We ran DFT (r2SCAN) on tetragonal ZrNb2Al (P4/mmm) and found that its lightness (L*) is 81, its color coordinate a* is 1, its yellowness (b*) is 0.00 and its C* value in CIELAB color space is 1.
When orthorhombic Sr3Au2Zn3 (Cmcm) is calculated with DFT (r2SCAN), the lightness (L*) is 84, the color coordinate a* is 2, the yellowness (b*) is 8 and the C* value in CIELAB color space is 8.
We ran DFT (r2SCAN) on cubic TiMoCrMn (F-43m) and found that its lightness (L*) is 82, its color coordinate a* is -1, its yellowness (b*) is -2 and its C* value in CIELAB color space is 2.
We ran DFT (r2SCAN) on HfZr2C3 (C2/m) and found that its lightness (L*) is 72, its color coordinate a* is 1, its yellowness (b*) is 5 and its C* value in CIELAB color space is 5.
When hexagonal Sr3AuSn3Bi2 (P-62m) is calculated with r²SCAN+rVV10, the lightness (L*) is 76, the color coordinate a* is -1, the yellowness (b*) is -8 and the C* value in CIELAB color space is 8.
When tetragonal Sr2Ir4SnSb3 (P-4m2) is calculated with DFT (r2SCAN), the lightness (L*) is 75, the color coordinate a* is 0.00, the yellowness (b*) is 8 and the C* value in CIELAB color space is 8.
When tetragonal UOTe (P4/nmm) is calculated with DFT (r2SCAN), the lightness (L*) is 67, the color coordinate a* is 0.00, the yellowness (b*) is 2 and the C* value in CIELAB color space is 2.
When NbZn2Ga (P4/mmm) is calculated with DFT (r2SCAN), the lightness (L*) is 73, the color coordinate a* is 0.00, the yellowness (b*) is -2 and the C* value in CIELAB color space is 2.